DFT-r2SCAN run on NbBeSi (P6_3/mmc, hexagonal), spin-orbit: if heavy finished: phonon-limited resistivity at 300 K along the most conductive direction (r2SCAN, with any spin-orbit correction) = 12.44 μΩ·cm, ratio of worst-direction to best-direction resistivity in r2SCAN, after any SOC correction = 1.57, r2SCAN Ziman electron-phonon resistivity at 77 K, SOC-corrected where applicable = 1.92 μΩ·cm, temperature coefficient of the phonon-limited resistivity at 300 K (r2SCAN, with any spin-orbit correction) = 0.396 % per K, Drude momentum relaxation time of electrons at 300 K in r2SCAN, with any spin-orbit coupling correction included = 10.8 fs, Drude plasma energy at the r2SCAN level, with any correction for the spin-orbit interaction = 5.25 eV
DFT-r2SCAN run on Ca4YScN4 (P2/m) finished: phonon-limited resistivity at 300 K along the most conductive direction (r2SCAN, with any spin-orbit correction) = 5.75 μΩ·cm, density × phonon-limited electrical resistivity at 300 K = 26.9 μΩ cm g/cm³
DFT-r2SCAN run on Sc6C2O2N (C2/m, monoclinic), spin-orbit: if heavy finished: phonon-limited resistivity at 300 K along the most conductive direction (r2SCAN, with any spin-orbit correction) = 19.34 μΩ·cm, ratio of worst-direction to best-direction resistivity in r2SCAN, after any SOC correction = 1.26, r2SCAN Ziman electron-phonon resistivity at 77 K, SOC-corrected where applicable = 0.77 μΩ·cm, temperature coefficient of the phonon-limited resistivity at 300 K (r2SCAN, with any spin-orbit correction) = 0.504 % per K, Drude momentum relaxation time of electrons at 300 K in r2SCAN, with any spin-orbit coupling correction included = 26.0 fs, Drude plasma energy at the r2SCAN level, with any correction for the spin-orbit interaction = 2.90 eV
DFT-r2SCAN run on Ti5Be2B8 (Cmmm, orthorhombic) finished: phonon-limited resistivity at 300 K along the most conductive direction (r2SCAN, with any spin-orbit correction) = 9.34 μΩ·cm
DFT-r2SCAN run on Y3S4 (I4/mmm), spin-orbit: if heavy finished: phonon-limited resistivity at 300 K along the most conductive direction (r2SCAN, with any spin-orbit correction) = 26.18 μΩ·cm, ratio of worst-direction to best-direction resistivity in r2SCAN, after any SOC correction = 1.44, r2SCAN Ziman electron-phonon resistivity at 77 K, SOC-corrected where applicable = 3.69 μΩ·cm, temperature coefficient of the phonon-limited resistivity at 300 K (r2SCAN, with any spin-orbit correction) = 0.378 % per K, Drude momentum relaxation time of electrons at 300 K in r2SCAN, with any spin-orbit coupling correction included = 12.5 fs, Drude plasma frequency calculated with r2SCAN = 3.67 eV
DFT-r2SCAN run on Ca2MgPd3 (R-3m, rhombohedral), spin-orbit: if heavy finished: phonon-limited resistivity at 300 K along the most conductive direction (r2SCAN, with any spin-orbit correction) = 6.36 μΩ·cm, ratio of worst-direction to best-direction resistivity in r2SCAN, after any SOC correction = 1.65, r2SCAN Ziman electron-phonon resistivity at 77 K, SOC-corrected where applicable = 1.62 μΩ·cm, temperature coefficient of the phonon-limited resistivity at 300 K (r2SCAN, with any spin-orbit correction) = 0.353 % per K, Drude transport lifetime τtr at T = 300 K = 26.4 fs, Drude plasma frequency calculated with r2SCAN = 4.64 eV
DFT-r2SCAN run on alpha-Rh2As finished: phonon-limited resistivity at 300 K along the most conductive direction (r2SCAN, with any spin-orbit correction) = 4.53 μΩ·cm
DFT-r2SCAN run on V4NiB4 (C2/m, monoclinic), spin-orbit: if heavy finished: phonon-limited resistivity at 300 K along the most conductive direction (r2SCAN, with any spin-orbit correction) = 21.35 μΩ·cm, ratio of worst-direction to best-direction resistivity in r2SCAN, after any SOC correction = 1.75, r2SCAN Ziman electron-phonon resistivity at 77 K, SOC-corrected where applicable = 1.24 μΩ·cm, temperature coefficient of the phonon-limited resistivity at 300 K = 0.471 % per K, Drude momentum relaxation time of electrons at 300 K in r2SCAN, with any spin-orbit coupling correction included = 17.8 fs, Drude plasma energy at the r2SCAN level, with any correction for the spin-orbit interaction = 3.27 eV
DFT-r2SCAN run on ZrTiB4 (P6/mmm, hexagonal), spin-orbit: if heavy finished: phonon-limited resistivity at 300 K along the most conductive direction (r2SCAN, with any spin-orbit correction) = 5.27 μΩ·cm, ratio of worst-direction to best-direction resistivity in r2SCAN, after any SOC correction = 1.46, r2SCAN Ziman electron-phonon resistivity at 77 K, SOC-corrected where applicable = 0.22 μΩ·cm, temperature coefficient of the phonon-limited resistivity at 300 K (r2SCAN, with any spin-orbit correction) = 0.533 % per K, Drude transport lifetime τtr at T = 300 K = 50.3 fs, Drude plasma frequency calculated with r2SCAN = 4.07 eV
DFT-r2SCAN run on alpha-divanadium carbide finished: phonon-limited resistivity at 300 K along the most conductive direction (r2SCAN, with any spin-orbit correction) = 41.19 μΩ·cm
DFT-r2SCAN run on LiNi2Be (Fm-3m, cubic), spin-orbit: if heavy finished: phonon-limited resistivity at 300 K along the most conductive direction (r2SCAN, with any spin-orbit correction) = 4.75 μΩ·cm, ratio of worst-direction to best-direction resistivity in r2SCAN, after any SOC correction = 1.00, r2SCAN Ziman electron-phonon resistivity at 77 K, SOC-corrected where applicable = 0.54 μΩ·cm, temperature coefficient of the phonon-limited resistivity at 300 K (r2SCAN, with any spin-orbit correction) = 0.407 % per K, Drude momentum relaxation time of electrons at 300 K in r2SCAN, with any spin-orbit coupling correction included = 28.8 fs, Drude plasma energy at the r2SCAN level, with any correction for the spin-orbit interaction = 5.98 eV
DFT-r2SCAN run on As3Se2 (R-3m, rhombohedral) finished: phonon-limited resistivity at 300 K along the most conductive direction (r2SCAN, with any spin-orbit correction) = 57.06 μΩ·cm
DFT-r2SCAN run on Pd3Ag2Zn (P4/mmm, tetragonal), spin-orbit: if heavy finished: phonon-limited resistivity at 300 K along the most conductive direction (r2SCAN, with any spin-orbit correction) = 2.55 μΩ·cm, ratio of worst-direction to best-direction resistivity in r2SCAN, after any SOC correction = 1.14, r2SCAN Ziman electron-phonon resistivity at 77 K, SOC-corrected where applicable = 0.48 μΩ·cm, temperature coefficient of the phonon-limited resistivity at 300 K (r2SCAN, with any spin-orbit correction) = 0.353 % per K, Drude transport lifetime τtr at T = 300 K = 44.2 fs, Drude plasma frequency calculated with r2SCAN = 6.45 eV
DFT-r2SCAN run on Sc5As4Se (I4/m, tetragonal), spin-orbit: if heavy finished: phonon-limited resistivity at 300 K along the most conductive direction (r2SCAN, with any spin-orbit correction) = 16.23 μΩ·cm, ratio of worst-direction to best-direction resistivity in r2SCAN, after any SOC correction = 1.05, r2SCAN Ziman electron-phonon resistivity at 77 K, SOC-corrected where applicable = 1.66 μΩ·cm, temperature coefficient of the phonon-limited resistivity at 300 K (r2SCAN, with any spin-orbit correction) = 0.389 % per K, Drude momentum relaxation time of electrons at 300 K in r2SCAN, with any spin-orbit coupling correction included = 23.7 fs, Drude plasma energy at the r2SCAN level, with any correction for the spin-orbit interaction = 3.50 eV
DFT-r2SCAN run on Ti3Nb2N4 (P-3m1, trigonal), spin-orbit: if heavy finished: phonon-limited resistivity at 300 K along the most conductive direction (r2SCAN, with any spin-orbit correction) = 30.23 μΩ·cm, ratio of worst-direction to best-direction resistivity in r2SCAN, after any SOC correction = 1.16, phonon-limited electrical resistivity at 77 K from the Ziman formula = 2.80 μΩ·cm, temperature coefficient of the phonon-limited resistivity at 300 K (r2SCAN, with any spin-orbit correction) = 0.423 % per K, Drude momentum relaxation time of electrons at 300 K in r2SCAN, with any spin-orbit coupling correction included = 6.0 fs, Drude plasma energy at the r2SCAN level, with any correction for the spin-orbit interaction = 5.09 eV
DFT-r2SCAN run on Sc2GaAl5 (P4/mmm, tetragonal), spin-orbit: if heavy finished: phonon-limited resistivity at 300 K along the most conductive direction (r2SCAN, with any spin-orbit correction) = 7.39 μΩ·cm, ratio of worst-direction to best-direction resistivity in r2SCAN, after any SOC correction = 1.02, phonon-limited electrical resistivity at 77 K from the Ziman formula = 0.65 μΩ·cm, temperature coefficient of the phonon-limited resistivity at 300 K (r2SCAN, with any spin-orbit correction) = 0.402 % per K, Drude momentum relaxation time of electrons at 300 K in r2SCAN, with any spin-orbit coupling correction included = 19.3 fs, Drude plasma energy at the r2SCAN level, with any correction for the spin-orbit interaction = 5.84 eV
DFT-r2SCAN run on Sc3TiB8 (Fmmm, orthorhombic) finished: phonon-limited resistivity at 300 K along the most conductive direction (r2SCAN, with any spin-orbit correction) = 9.22 μΩ·cm